{"formula": "free-standing (010) slab of polar orthorhombic (Pca21) HfO2 with 6 cation layers", "case": "c as the polar axis, 2 surface oxygen exchanged one-for-one for NH on each side per 26 Å² cell", "xc": "HSE06 on r2SCAN+rVV10 geometries", "remark": "not checked against measurements; sensitive to the arrangement of H", "magnitude of the vacuum-level offset between the two faces [eV]": 0.00, "ionisation energy minus that of the adsorbate-free film (taken from the bulk valence band edge, mean of both sides) [eV]": -1.97}
{"formula": "free-standing (100) slab of polar orthorhombic (Pca21) ZrO2 with 4 cation layers", "case": "polar axis along c, 2 H2O adsorbed on each surface per 26 Å² cell", "xc": "r2SCAN on r2SCAN+rVV10 geometries", "remark": "not checked against measurements; sensitive to the arrangement of H", "magnitude of the vacuum-level offset between the two faces [eV]": 0.01}
{"formula": "antipolar o-Hf0.5Zr0.5O2 (010) film (Pbca, freestanding, 6 cation layers thick)", "case": "Miller indices referred to a 10.0 × 5.2 × 5.1 Å cell, alternating Hf and Zr planes, 5 H2O adsorbed per 51 Å² cell on each surface", "xc": "r2SCAN on r2SCAN+rVV10 geometries", "remark": "not checked against measurements; some molecules are loosely bound and turn easily; sensitive to the arrangement of H", "magnitude of the vacuum-level offset between the two faces [eV]": 0.20}